crystal, space group, case, method, theoretical E_g [eV]
ordered Sr0.5Ca0.5YAu2Zn2, "C2/m, monoclinic", -2.4% biaxial strain parallel to (001), HISS, 0.00